Simulation summary

Zr2VN3 (space group Immm) by r²SCAN → bulk modulus 245 GPa
CaTh3N4 (space group Cmmm) by r2SCAN+rVV10 → bulk modulus 162 GPa
Cu4SnP10 (space group R3m) by r²SCAN → bulk modulus 66 GPa
RbYTe2 (space group P63/mmc) by r²SCAN → bulk modulus 30 GPa
GaAl2N3 (space group Cm) by r²SCAN → bulk modulus 206 GPa
Al2CS (space group I-42d) by r2SCAN+rVV10 → bulk modulus 123 GPa
Fe9O10 (space group P-1) by r2SCAN+U+rVV10 → bulk modulus 170 GPa
Al2IrO6 (space group P42/mnm) by r²SCAN → bulk modulus 244 GPa
Hf6Fe5Cu (space group Immm) by r²SCAN → bulk modulus 149 GPa
Th5AsP4 (space group Immm) by r²SCAN → bulk modulus 114 GPa
MnFeP2 (space group P21/m) by r²SCAN → bulk modulus 141 GPa
Sr2PF (space group Pmmn) by r²SCAN → bulk modulus 49 GPa
Th3Pd2Si4 (space group C2/m) by r²SCAN → bulk modulus 128 GPa
MgSc2Te4 (space group Fd-3m) by r2SCAN+rVV10 → bulk modulus 49 GPa
Tm2Mn12InSn11 (space group P-6m2) by r²SCAN → bulk modulus 61 GPa
orthorhombic KSCN by r²SCAN → bulk modulus 19 GPa